First-principles data

DyFe3Co2 (P6/mmm), compare: mixture by RPBE against the same mixture relaxed again → energy in RPBE above the mixture of its competing phases -35 meV per atom
Au₆AlSi (Pmc2₁, No. 26) by DFT-r2SCAN → net magnetic moment 0.00 μB per atom
LaYIrO₅ (P2₁, No. 4) by DFT-r2SCAN → density 8.36 g/cm³, energy above competing phases 80 meV/atom, cohesive energy 6.34 eV/atom, states at Fermi level 0.23 per eV per atom
Sr₂Ni₂O₅ (Pbam, No. 55) by r²SCAN+U → bulk modulus 115 GPa
Y₂ZnNiSe₅ (P1, No. 1) by r²SCAN+rVV10 → net magnetic moment 0.02 μB per atom
K₃SrF₅ (Cmc2₁, No. 36) by r²SCAN+rVV10 → density 3.31 g/cm³, energy above competing phases 19 meV/atom, cohesive energy 4.40 eV/atom
Na₄CdO₃ (Imm2, No. 44), (010) slab by r²SCAN+rVV10 → surface energy 0.69 J/m²
NaPdZn (Cmcm) by DFT-r2SCAN → formation energy -0.31 eV per atom
BaSrZrO₄ (Cmcm, No. 63) by DFT-r2SCAN → net magnetic moment 0.00 μB per atom
SrMgFe2 (I4/mmm) by DFT-r2SCAN → largest atomic moment 2.96 μB, magnetisation 0.00 T, size of the spin polarisation at Fermi level 0.00 %, lead of parallel spins over the best other order -9 meV per magnetic atom
Sr₅P₂O₂ (Pbam, No. 55) by PET-MAD, harmonic, on a structure that the potential relaxed and DFT didn't → lowest optical phonon at Γ (negative if imaginary) by a learned potential 49 cm⁻¹, highest phonon at Γ without the LO shift by a learned potential 391 cm⁻¹, lowest phonon among the waves that double the cell (negative if imaginary) by a learned potential 16 cm⁻¹, most imaginary phonon (negative, or 0 if there is none) by a learned potential 0 cm⁻¹, top of the phonon spectrum by a learned potential 418 cm⁻¹, mean phonon frequency by a learned potential 181 cm⁻¹
PdB₃ (P3̄, No. 147) by DFT-r2SCAN → volume 9.3 Å³ per atom